aqueous-phase reaction in which the HO$_2$⁻ anion oxidizes the Si-H bond of a SiH(SiH$_3$)$_2$-H cluster used to model silicon, stepwise oxidation mechanism, 6 additional explicit waters, etchant concentration 1 mol/L; LC-ωPBE-D3(BJ)/SMD//B3LYP-D4 (remark: this method missed its lab check); Gibbs energy of the reactant complex relative to the separated reactants (25 °C): 20.3 kJ/mol; Gibbs energy of the first transition state relative to the separated reactants (Si-O forms, 25 °C): 48.9 kJ/mol; Gibbs energy of the intermediate relative to the separated reactants (adduct, 25 °C): 37.3 kJ/mol; Gibbs energy of the second transition state relative to the separated reactants (H-O forms, Si-H breaks and O-O breaks, 25 °C): 112.7 kJ/mol; Gibbs energy of the product complex relative to the separated reactants (25 °C): -401.8 kJ/mol
NH$_3$-aided attack of water that breaks the Ge–Ge bond of the Ge cluster model Ge(GeH$_3$)$_3$-GeH$_3$ in the aqueous phase, direct mechanism with no adduct intermediate, 3 additional explicit waters, etchant concentration 1 mol/L; r²SCAN-D4/SMD//B3LYP-D4 (remark: this method missed its lab check); Gibbs energy of the reactant complex relative to the separated reactants (25 °C): 24.7 kJ/mol; Gibbs energy of the first transition state relative to the separated reactants (Ge-O forms, Ge-Ge breaks and 2 H transfers, 25 °C): 125.8 kJ/mol; Gibbs energy of the intermediate relative to the separated reactants (with the bond broken and a new group on the center, 25 °C): 122.5 kJ/mol; Gibbs energy of the second transition state relative to the separated reactants (H transfer, 25 °C): 128.0 kJ/mol; Gibbs energy of the product complex relative to the separated reactants (25 °C): 58.0 kJ/mol
HF$_2$⁻-mediated Si–N bond breaking in the Si(OH)$_3$-NHSiH$_3$ cluster model of silicon nitride in water, associative attack at 1 molar etchant, with 2 more water molecules included explicitly; ωB97M-V/C-PCM//B3LYP-D4 (remark: this method missed its lab check); Gibbs energy of the reactant complex relative to the separated reactants (25 °C): 2.8 kJ/mol; Gibbs energy of the first transition state relative to the separated reactants (Si-F forms, 25 °C): 41.4 kJ/mol; Gibbs energy of the first intermediate relative to the separated reactants (adduct, 25 °C): 19.8 kJ/mol; Gibbs energy of the second transition state relative to the separated reactants (2 H transfers, 25 °C): 59.7 kJ/mol; Gibbs energy of the second intermediate relative to the separated reactants (adduct, 25 °C): 9.8 kJ/mol; Gibbs energy of the third transition state relative to the separated reactants (Si-N breaks, 25 °C): 8.6 kJ/mol
cleavage of the Hf–O bond by H$_3$PO$_4$ in water for the Hf(OH)F$_2$-OHf(OH)$_3$ cluster model of HfO$_2$, 3 added explicit waters, c(etchant) = 1 mol/L, via initial addition of the new group to the metal; LC-ωPBE-D3(BJ)/SMD//B3LYP-D4 (remark: this method missed its lab check; includes the metal's uptake of water; the metal may hold too few waters; forms with a further bridge, which can be much lower, were left out); Gibbs energy of the reactant complex relative to the separated reactants (25 °C): -118.6 kJ/mol; Gibbs energy of the first transition state relative to the separated reactants (Hf-O forms, 25 °C): -103.1 kJ/mol; Gibbs energy of the first intermediate relative to the separated reactants (with the bond whole and a new group other than water on the metal, 25 °C): -164.5 kJ/mol; Gibbs energy of the second intermediate relative to the separated reactants (with the bond whole and a new group other than water on the metal, 25 °C): -116.9 kJ/mol; Gibbs energy of the product complex relative to the separated reactants (25 °C): -141.6 kJ/mol
aqueous cleavage of the Sn-O bond of Sn(CH3)2(OH)-OSn(OH)2CH3 (a cluster model of a tin-oxo resist) by HF with H3O⁺, reactants plus 3 explicit H2O, preformed etchant complex conc. 1 M, incoming group attaches to the metal first; r²SCAN-D4/SMD//B3LYP-D4 (remark: this method missed its lab check; includes the metal's uptake of water; the metal may hold too few waters; forms with a further bridge, which can be much lower, were left out); Gibbs energy of the reactant complex relative to the separated reactants (25 °C): -62.8 kJ/mol; Gibbs energy of the first transition state relative to the separated reactants (Sn-F forms and H transfer, 25 °C): -45.6 kJ/mol; Gibbs energy of the intermediate relative to the separated reactants (with the bond whole and a new group other than water on the metal, 25 °C): -76.7 kJ/mol; Gibbs energy of the second transition state relative to the separated reactants (Sn-O forms and Sn-O breaks, 25 °C): -40.0 kJ/mol; Gibbs energy of the product complex relative to the separated reactants (25 °C): -64.4 kJ/mol
aqueous cleavage of the Si-O bond of Si((CH2)3NH2)(OH)2-OSiH3 (a cluster model of a low-k film or a silane's monolayer) by acid hydrolysis with H3O⁺, associative attack at 1 molar etchant, with 3 more water molecules included explicitly; PBE0-D3(BJ)/SMD//B3LYP-D4 (remark: this method missed its lab check); Gibbs energy of the reactant complex relative to the separated reactants (25 °C): -32.4 kJ/mol; Gibbs energy of the first intermediate relative to the separated reactants (adduct, 25 °C): 27.6 kJ/mol; Gibbs energy of the second intermediate relative to the separated reactants (adduct, 25 °C): 60.8 kJ/mol; Gibbs energy of the product complex relative to the separated reactants (25 °C): -15.3 kJ/mol
aqueous cleavage of the Ge-Ge bond of Ge(OH)-Ge at a corner of a ten-atom germanium cage capped with H, as on a (111) face (a cluster model of germanium), by OH⁻, direct mechanism with no adduct intermediate, 3 additional explicit waters, etchant concentration 1 mol/L; ωB97M-V/SMD//B3LYP-D4 (remark: this method missed its lab check); Gibbs energy of the reactant complex relative to the separated reactants (25 °C): 14.1 kJ/mol; Gibbs energy of the intermediate relative to the separated reactants (with the bond broken and a new group on the center, 25 °C): 52.3 kJ/mol; Gibbs energy of the second transition state relative to the separated reactants (H transfer, 25 °C): 93.8 kJ/mol; Gibbs energy of the product complex relative to the separated reactants (25 °C): 30.5 kJ/mol
aqueous cleavage of the Si-C bond of SiF3-C≡CH (a cluster model of a low-k film, as made or after a plasma) by OH⁻, associative attack at 1 molar etchant, with 3 more water molecules included explicitly; LC-ωPBE-D3(BJ)/SMD//B3LYP-D4 (remark: this method missed its lab check); Gibbs energy of the reactant complex relative to the separated reactants (25 °C): 29.6 kJ/mol; Gibbs energy of the first intermediate relative to the separated reactants (adduct, 25 °C): -87.0 kJ/mol; Gibbs energy of the second transition state relative to the separated reactants (Si-C breaks, 25 °C): 9.4 kJ/mol; Gibbs energy of the second intermediate relative to the separated reactants (with the bond broken and a new group on the center, 25 °C): -5.9 kJ/mol; Gibbs energy of the product complex relative to the separated reactants (25 °C): -141.7 kJ/mol
acid hydrolysis of the Si-O bond of Si(CH$_2$OH)(OH)$_2$-OSiH$_3$ by H$_3$O⁺ in water (cluster model of a low-k film or silane monolayer), associative attack at 1 molar etchant, with 3 more water molecules included explicitly; ωB97M-V/SMD//B3LYP-D4 (remark: this method missed its lab check; probably too high, as the hydronium must stay beside the bond); Gibbs energy of the reactant complex relative to the separated reactants (25 °C): 24.2 kJ/mol; Gibbs energy of the intermediate relative to the separated reactants (adduct, 25 °C): 79.9 kJ/mol; Gibbs energy of the product complex relative to the separated reactants (25 °C): 48.2 kJ/mol
breaking of the Ge-Si bond in a cluster model of SiGe, GeH(OH)$_2$-SiH$_3$, by HF with H$_3$O⁺ participation in the aqueous phase, 1 M pre-complexed etchant, +3 explicit H2O, associative route; PBE0-D3(BJ)/SMD//B3LYP-D4 (remark: this method missed its lab check); Gibbs energy of the reactant complex relative to the separated reactants (25 °C): 5.1 kJ/mol; Gibbs energy of the first transition state relative to the separated reactants (Ge-F forms and 2 H transfers, 25 °C): 35.1 kJ/mol; Gibbs energy of the intermediate relative to the separated reactants (adduct, 25 °C): 6.6 kJ/mol; Gibbs energy of the second transition state relative to the separated reactants (Ge-Si breaks and 4 H transfers, 25 °C): 167.8 kJ/mol; Gibbs energy of the product complex relative to the separated reactants (25 °C): -1.9 kJ/mol
OH⁻-mediated Hf–O bond scission in the HfO$_2$ model cluster Hf(OH)F$_2$-OHf(OH)$_3$ in water, hydrolysis in 1 M etchant with 3 extra explicit solvent waters; LC-ωPBE-D3(BJ)/SMD//B3LYP-D4 (remark: this method missed its lab check; includes the metal's uptake of water; the metal may hold too few waters; forms with a further bridge, which can be much lower, were left out); Gibbs energy of the reactant complex relative to the separated reactants (25 °C): -169.6 kJ/mol; Gibbs energy of the transition state relative to the separated reactants (Hf-O breaks, 25 °C): -103.5 kJ/mol; Gibbs energy of the product complex relative to the separated reactants (25 °C): -117.2 kJ/mol
Si(NHSiH$_3$)F$_2$-NHSiH$_3$ + HO$_2$⁻ (O-O intact) in aqueous solution, Si-N bond cleavage (silicon nitride cluster model), associative attack at 1 molar etchant, with 3 more water molecules included explicitly; ωB97M-V/SMD//B3LYP-D4 (remark: this method missed its lab check); Gibbs energy of the reactant complex relative to the separated reactants (25 °C): 17.5 kJ/mol; Gibbs energy of the first transition state relative to the separated reactants (Si-O forms, 25 °C): 27.0 kJ/mol; Gibbs energy of the first intermediate relative to the separated reactants (adduct, 25 °C): -30.7 kJ/mol; Gibbs energy of the second intermediate relative to the separated reactants (adduct, 25 °C): 4.5 kJ/mol; Gibbs energy of the third transition state relative to the separated reactants (Si-N breaks, 25 °C): 15.7 kJ/mol; Gibbs energy of the product complex relative to the separated reactants (25 °C): -56.3 kJ/mol
cleavage of the Ge–O bond by H$_3$PO$_4$ in water for the Ge(OGeH$_3$)(OH)$_2$-OGeH$_3$ cluster model of GeO$_2$, associative attack at 1 molar etchant, with 3 more water molecules included explicitly; LC-ωPBE-D3(BJ)/SMD//B3LYP-D4 (remark: this method missed its lab check); Gibbs energy of the reactant complex relative to the separated reactants (25 °C): 3.8 kJ/mol; Gibbs energy of the first intermediate relative to the separated reactants (adduct, 25 °C): 27.5 kJ/mol; Gibbs energy of the second intermediate relative to the separated reactants (adduct, 25 °C): 17.5 kJ/mol; Gibbs energy of the second transition state relative to the separated reactants (Ge-O breaks, 25 °C): 33.8 kJ/mol; Gibbs energy of the product complex relative to the separated reactants (25 °C): 10.6 kJ/mol
aqueous cleavage of the In-O bond of [In(OH)3-OSi(OH)3]⁻ (a cluster model of a silicate of In) by H2O2 (keeping its O-O bond), 3 added explicit waters, c(etchant) = 1 mol/L, via initial addition of the new group to the metal; ωB97M-V/C-PCM//B3LYP-D4 (remark: this method missed its lab check; includes the metal's uptake of water; the metal may hold too few waters; forms with a further bridge, which can be much lower, were left out); Gibbs energy of the reactant complex relative to the separated reactants (25 °C): -21.8 kJ/mol; Gibbs energy of the first transition state relative to the separated reactants (In-O forms, 25 °C): -12.7 kJ/mol; Gibbs energy of the first intermediate relative to the separated reactants (with the bond whole and a new group other than water on the metal, 25 °C): -19.8 kJ/mol; Gibbs energy of the second transition state relative to the separated reactants (2 H transfers, 25 °C): 6.9 kJ/mol; Gibbs energy of the second intermediate relative to the separated reactants (with the bond whole and a new group other than water on the metal, 25 °C): -1.6 kJ/mol
aqueous hydrolysis by water of the Sn-O bond in the tin silicate cluster model SnF$_3$-OSi(OH)$_3$, hydrolysis pathway, in pure water, 3 extra water molecules treated explicitly; PBE0-D3(BJ)/SMD//B3LYP-D4 (remark: this method missed its lab check; includes the metal's uptake of water; the metal may hold too few waters; forms with a further bridge, which can be much lower, were left out); Gibbs energy of the reactant complex relative to the separated reactants (25 °C): -122.8 kJ/mol; Gibbs energy of the transition state relative to the separated reactants (Sn-O breaks, 25 °C): -50.4 kJ/mol; Gibbs energy of the product complex relative to the separated reactants (25 °C): -103.0 kJ/mol
HF etching of the Si–O bond of Si(CH$_3$)$_2$–O in the cyclic cluster Si(CH$_3$)$_2$O(SiH$_2$O)$_3$ modelling a low-k organosilicate, in aqueous solution, associative attack at 1 molar etchant, with 3 more water molecules included explicitly; LC-ωPBE-D3(BJ)/SMD//B3LYP-D4 (remark: this method missed its lab check); Gibbs energy of the reactant complex relative to the separated reactants (25 °C): 32.9 kJ/mol; Gibbs energy of the intermediate relative to the separated reactants (adduct, 25 °C): 99.2 kJ/mol; Gibbs energy of the product complex relative to the separated reactants (25 °C): 22.7 kJ/mol
cleavage of the Ge–Si bond by HF in water for the Ge(OH)$_3$-SiH$_3$ cluster model of SiGe, associative attack at 1 molar etchant, with 3 more water molecules included explicitly; r²SCAN-D4/SMD//B3LYP-D4 (remark: this method missed its lab check); Gibbs energy of the reactant complex relative to the separated reactants (25 °C): 10.9 kJ/mol
reaction of the SiCN model cluster Si(CH$_3$)(OH)$_2$-NHSiH$_3$ with OH⁻ and N(CH$_3$)$_4$⁺ in water that breaks the Si–N bond, 1 M pre-complexed etchant, +3 explicit H2O, associative route; PBE0-D3(BJ)/SMD//B3LYP-D4 (remark: this method missed its lab check); Gibbs energy of the reactant complex relative to the separated reactants (25 °C): -10.9 kJ/mol; Gibbs energy of the first transition state relative to the separated reactants (Si-O forms and H transfer, 25 °C): 51.8 kJ/mol; Gibbs energy of the intermediate relative to the separated reactants (adduct, 25 °C): 26.6 kJ/mol; Gibbs energy of the second transition state relative to the separated reactants (Si-N breaks and H transfer, 25 °C): 62.3 kJ/mol; Gibbs energy of the product complex relative to the separated reactants (25 °C): -43.0 kJ/mol
F⁻-mediated splitting of InCl$_2$(H$_2$O)-NHIn(OH)$_2$(H$_2$O) (InN model cluster) at its In–N bond under aqueous conditions, 3 added explicit waters, c(etchant) = 1 mol/L, via initial addition of the new group to the metal; PBE0-D3(BJ)/SMD//B3LYP-D4 (remark: this method missed its lab check; includes the metal's uptake of water; the metal may hold too few waters; forms with a further bridge, which can be much lower, were left out); Gibbs energy of the reactant complex relative to the separated reactants (25 °C): -11.7 kJ/mol; Gibbs energy of the first transition state relative to the separated reactants (In-F forms, 25 °C): 14.3 kJ/mol; Gibbs energy of the intermediate relative to the separated reactants (with the bond whole and a new group other than water on the metal, 25 °C): -18.8 kJ/mol; Gibbs energy of the second transition state relative to the separated reactants (In-N breaks, 25 °C): 50.0 kJ/mol; Gibbs energy of the product complex relative to the separated reactants (25 °C): -25.0 kJ/mol
aqueous cleavage of the In-O bond of In(OH)$_2$(H$_2$O)-OZn(OH)(H$_2$O)$_2$ (a cluster model of an oxide of In, Ga, Zn or Sn, such as IGZO or ITO) by HCl, reactants plus 3 explicit H2O, preformed etchant complex conc. 1 M, incoming group attaches to the metal first; ωB97M-V/C-PCM//B3LYP-D4 (remark: this method missed its lab check; includes the metal's uptake of water; the metal may hold too few waters; forms with a further bridge, which can be much lower, were left out); Gibbs energy of the reactant complex relative to the separated reactants (25 °C): -95.9 kJ/mol; Gibbs energy of the first transition state relative to the separated reactants (In-Cl forms, 25 °C): -78.8 kJ/mol; Gibbs energy of the intermediate relative to the separated reactants (with the bond whole and a new group other than water on the metal, 25 °C): -106.0 kJ/mol; Gibbs energy of the second transition state relative to the separated reactants (In-O breaks, 25 °C): -73.3 kJ/mol; Gibbs energy of the product complex relative to the separated reactants (25 °C): -90.1 kJ/mol
hydrolytic cleavage of the silicon–oxygen bond of the SiO$_2$ model compound Si(OSiH$_3$)F$_2$-OSiH$_3$ by H$_3$O⁺ in aqueous acid, associative attack at 1 molar etchant, with 2 more water molecules included explicitly; PBE0-D3(BJ)/SMD//B3LYP-D4 (remark: this method missed its lab check; probably too high, as the hydronium must stay beside the bond); Gibbs energy of the reactant complex relative to the separated reactants (25 °C): 34.4 kJ/mol; Gibbs energy of the first transition state relative to the separated reactants (Si-O forms, 25 °C): 80.8 kJ/mol; Gibbs energy of the first intermediate relative to the separated reactants (adduct, 25 °C): 76.9 kJ/mol; Gibbs energy of the second transition state relative to the separated reactants (H transfer, 25 °C): 77.5 kJ/mol; Gibbs energy of the second intermediate relative to the separated reactants (adduct, 25 °C): 78.3 kJ/mol; Gibbs energy of the third intermediate relative to the separated reactants (adduct, 25 °C): 82.9 kJ/mol
aqueous H$_3$O⁺-assisted acid hydrolysis of the Si-H bond in the Si model cluster Si(SiH$_3$)$_2$F-H, associative attack at 1 molar etchant, with 3 more water molecules included explicitly; ωB97M-V/SMD//B3LYP-D4 (remark: this method missed its lab check; probably too high, as the hydronium must stay beside the bond); Gibbs energy of the reactant complex relative to the separated reactants (25 °C): 35.3 kJ/mol; Gibbs energy of the intermediate relative to the separated reactants (adduct, 25 °C): 60.3 kJ/mol; Gibbs energy of the second transition state relative to the separated reactants (Si-H breaks and 2 H transfers, 25 °C): 109.1 kJ/mol; Gibbs energy of the product complex relative to the separated reactants (25 °C): -34.1 kJ/mol
the aqueous cleavage of the Si-O bond of SiF3-OSi(OH)3 (a cluster model of SiO2) by HF2⁻, 4 further explicit waters, etchant at 1 mol/L, associative path; r²SCAN-D4/SMD//B3LYP-D4 (remark: this method missed its lab check); Gibbs energy of the reactant complex relative to the separated reactants (25 °C): -0.6 kJ/mol; Gibbs energy of the first intermediate relative to the separated reactants (adduct, 25 °C): -43.9 kJ/mol; Gibbs energy of the second transition state relative to the separated reactants (Si-F forms and H transfer, 25 °C): -22.3 kJ/mol; Gibbs energy of the second intermediate relative to the separated reactants (adduct, 25 °C): -40.3 kJ/mol; Gibbs energy of the third intermediate relative to the separated reactants (adduct, 25 °C): -54.8 kJ/mol; Gibbs energy of the fourth transition state relative to the separated reactants (Si-O breaks, 25 °C): -34.7 kJ/mol
Si-H bond of Si(SiH$_3$)F$_2$-H, a cluster model of Si, cleaved in water by OH⁻ with N(CH$_3$)$_4$⁺, 1 M pre-complexed etchant, +3 explicit H2O, associative route; r²SCAN-D4/SMD//B3LYP-D4 (remark: this method missed its lab check); Gibbs energy of the reactant complex relative to the separated reactants (25 °C): 25.9 kJ/mol; Gibbs energy of the first intermediate relative to the separated reactants (adduct, 25 °C): -56.7 kJ/mol; Gibbs energy of the second intermediate relative to the separated reactants (with the bond broken and a new group on the center, 25 °C): -7.6 kJ/mol; Gibbs energy of the product complex relative to the separated reactants (25 °C): -145.5 kJ/mol